Formula & Space group & System & Method & Remark & Result & expt. \\
\hline
Na-Hg compound NaHg3 & Pm-3m & constrained to the NaPb3 lattice & LDA (VWN) & - & average DOS within approximately ±0.2 eV of the Fermi level 0.343 states/eV per atom & - \\
tantalum niobium carbide (Ta3Nb2C5) & C2/m & - & DFT-PBEsol & - & average DOS within approximately ±0.2 eV of the Fermi level 0.330 states/eV per atom & - \\
iron cobalt nickel boride (Fe2CoNiB4) & Pm & - & DFT-PBE & - & average DOS within approximately ±0.2 eV of the Fermi level 0.488 states/eV per atom; spin polarisation in the vicinity of the Fermi level -55.66 %; max. atomic spin moment m_s 0.850 μB & - \\
molybdenum antimonide (MoSb2) & Pnnm & - & DFT (LDA) & - & average DOS within approximately ±0.2 eV of the Fermi level 0.842 states/eV per atom & - \\
WTaGe2Si2 & P4mm & - & DFT-PBE & - & average DOS within approximately ±0.2 eV of the Fermi level 0.251 states/eV per atom; Drude plasma energy ħω_p averaged over directions 3.824 eV; unscreened plasma energy in the basal plane 4.396 eV; Drude plasma energy ħω_p along the c axis 2.285 eV; directionally averaged resistivity–mean free path product 21.83 10⁻¹⁶ Ω m²; basal-plane ρλ 16.63 10⁻¹⁶ Ω m² & - \\
Ni-Cu-Sn compound Ni3Cu3Sn2 & R3m & at p = 6 GPa & LDA (VWN) & - & average DOS within approximately ±0.2 eV of the Fermi level 0.435 states/eV per atom & - \\
B2 FeCo & Pm-3m & - & DFT-PBE & - & average DOS within approximately ±0.2 eV of the Fermi level 0.720 states/eV per atom; average electron speed at the Fermi level 3.847 10⁵ m/s; spin polarisation in the vicinity of the Fermi level -57.49 %; Voigt–Reuss–Hill shear modulus 91.13 GPa; VRH Young's modulus 235.9 GPa; elastic stiffness constant C11 262.8 GPa & - \\
niobium aluminum boride (NbAlB4) & Pmmm & +2.4% isotropic strain within the (100) plane & PBE+SOC & - & average DOS within approximately ±0.2 eV of the Fermi level 0.225 states/eV per atom & - \\
Al-Ni compound Al3Ni & Pm-3m & - & DFT-PBEsol & - & average DOS within approximately ±0.2 eV of the Fermi level 0.465 states/eV per atom; average electron speed at the Fermi level 7.156 10⁵ m/s; Voigt–Reuss–Hill shear modulus 47.35 GPa; VRH Young's modulus 126.8 GPa; elastic stiffness constant C11 213.5 GPa; elastic stiffness constant C12 90.34 GPa & Al3Ni (Pnma): Young's modulus = 138 GPa (single crystal, whisker, along its axis, median) \\
MnGaSe2I & P2/m & - & LDA (VWN) & not the ground state & average DOS within approximately ±0.2 eV of the Fermi level 0.375 states/eV per atom; spin polarisation in the vicinity of the Fermi level 2.53 %; max. atomic spin moment m_s 3.862 μB & - \\
Ru-Cu-Al compound Ru5Cu2Al3 & P2/m & at p = 20 GPa & rSCAN & - & average DOS within approximately ±0.2 eV of the Fermi level 0.887 states/eV per atom & - \\
Ti-Ta-Nb-Ru compound Ti2TaNbRu4 & P4/mmm & uniaxial strain ε = +1% along [110] & DFT-PBE & doubtful & average DOS within approximately ±0.2 eV of the Fermi level 0.873 states/eV per atom & - \\
Ti-Pd-Zn compound TiPd2Zn & P4/mmm & +3% isotropic strain within the (001) plane & SCAN & - & average DOS within approximately ±0.2 eV of the Fermi level 0.731 states/eV per atom; average electron speed at the Fermi level 3.481 10⁵ m/s & - \\
Zr5C2N3 & R-3m & -2.25% isotropic strain within the (0001) plane & DFT-PBEsol & - & average DOS within approximately ±0.2 eV of the Fermi level 0.258 states/eV per atom & - \\
hcp Cu & P6_3/mmc & - & DFT-PBE & - & average DOS within approximately ±0.2 eV of the Fermi level 0.329 states/eV per atom; average electron speed at the Fermi level 9.771 10⁵ m/s & - \\
iron aluminum boride (Fe3AlB) & Pm-3m & constrained to the Ti3AlB lattice & DFT-PBE & - & average DOS within approximately ±0.2 eV of the Fermi level 1.393 states/eV per atom; spin polarisation in the vicinity of the Fermi level -74.67 %; max. atomic spin moment m_s 2.497 μB & - \\
Ag-Cu-Sn compound Ag3Cu3Sn2 & Pm & uniaxial strain ε = +1.5% along [010] & DFT-PBE & - & average DOS within approximately ±0.2 eV of the Fermi level 0.247 states/eV per atom & - \\
hafnium zirconium silicide (HfZrSi2) & P2_1/m & (001) biaxial strain, ε_∥ = +1%, ε_⊥ = 0 & WC & - & average DOS within approximately ±0.2 eV of the Fermi level 0.238 states/eV per atom; strain energy E_s 3.900 meV/atom; mean in-plane stress σ_∥ (positive = tensile) 3.547 GPa & - \\
Fe-Co-Ga compound Fe2Co3Ga & P4/mmm & -1.5% isotropic strain within the (100) plane & DFT-PBE & - & average DOS within approximately ±0.2 eV of the Fermi level 0.558 states/eV per atom; spin polarisation in the vicinity of the Fermi level -39.28 %; max. atomic spin moment m_s 2.659 μB & - \\
titanium iridium platinum silicide (Ti2IrPtSi4) & Pm & - & r2SCAN+D3(BJ)-ATM & - & average DOS within approximately ±0.2 eV of the Fermi level 0.404 states/eV per atom & - \\
HfSb & Pm-3m & - & DFT-r2SCAN & - & average DOS within approximately ±0.2 eV of the Fermi level 0.996 states/eV per atom; average electron speed at the Fermi level 4.908 10⁵ m/s & - \\
hafnium tantalum molybdenum silicide (HfTaMo2Si4) & Pmmm & - & DFT-PBE & - & average DOS within approximately ±0.2 eV of the Fermi level 0.575 states/eV per atom & - \\
SiGe & P63/mmc & - & optB88-vdW & - & average DOS within approximately ±0.2 eV of the Fermi level 0.388 states/eV per atom; average electron speed at the Fermi level 11.11 10⁵ m/s; Voigt–Reuss–Hill shear modulus 23.78 GPa; VRH Young's modulus 63.04 GPa; energy relative to the Cm phase 429.6 meV/atom; Poisson's ratio from the Hill-averaged bulk and shear moduli 0.325 & - \\
B2 IrAl & Pm-3m & - & DFT-r2SCAN & doubtful & average DOS within approximately ±0.2 eV of the Fermi level 0.206 states/eV per atom & - \\